Formula  Space group  Method  Result
brownmillerite dicalcium ferrite  -  DFT-LDA  compression modulus 141 GPa
half-Heusler MnPtSn  F-43m  optB86b-vdW  E_form -0.3 eV per atom